First-principles data

formula, symmetry, case, method, result
Ni3CuAl4, P4/mmm, "(001) surface, no spin", r2SCAN meta-GGA, work function 4.6 eV
CaAs2P, #2, -, r2SCAN meta-GGA, formation energy -0.7 eV per atom
Sr2Nb2O5, #72, -, r2SCAN meta-GGA, volume 14 Å³ per atom
MgZr2O5, P21/c, -, r²SCAN+rVV10, density 5.38 g/cm³; cohesive energy 7.04 eV/atom
KAg2F6, #83, -, r2SCAN meta-GGA, volume 17 Å³ per atom
MnCo8, #139, -, r2SCAN meta-GGA, density 8.71 g/cm³; energy above competing phases 44 meV/atom; cohesive energy 4.57 eV/atom; states at Fermi level 0.59 per eV per atom
In2AlAsP2, P2, -, r²SCAN+rVV10, volume 24 Å³ per atom
SrAg2SnO4, #2, -, "PET-MAD, harmonic, on a structure that the potential relaxed and DFT didn't", lowest optical phonon at Γ (negative if imaginary) by a learned potential 8 cm⁻¹; highest phonon at Γ without the LO shift by a learned potential 732 cm⁻¹; lowest phonon among the waves that double the cell (negative if imaginary) by a learned potential -4 cm⁻¹; top of the phonon spectrum by a learned potential 734 cm⁻¹